## Cu2HgGeSTe3 (Cm, No. 8)
PET-MAD-S 1.6 (machine-learned potential) results
wavenumber of the lowest-lying optical phonon at the Brillouin zone centre (negative if imaginary): 32.11 cm⁻¹

## Co5GeSi4 (P4/m, No. 83)
PET-OMat-S (machine-learned potential) results
wavenumber of the lowest-lying optical phonon at the Brillouin zone centre (negative if imaginary): 60.70 cm⁻¹

## VCo5 (Cmmm, No. 65)
MACE-MPA-0 (machine-learned potential) results
wavenumber of the lowest-lying optical phonon at the Brillouin zone centre (negative if imaginary): 160.3 cm⁻¹

## Sc2ZnAl (P4/mmm, No. 123)
PET-MAD-S 1.6 (machine-learned potential) results
wavenumber of the lowest-lying optical phonon at the Brillouin zone centre (negative if imaginary): 148.2 cm⁻¹